Simulation summary

Compound & Space group & System & Method & Unrelaxed E$_{form}$ [eV] & net magnetic moment change Δμ [μB] \\
\hline
AgCuGa$_{2}$O$_{4}$ & P$\bar{6}$m2 & neutral O vacancy (VO), Wyckoff position 2g (0, 0, 0.18), O-rich limit & DFT-r2SCAN & 4.69 & 0.0 \\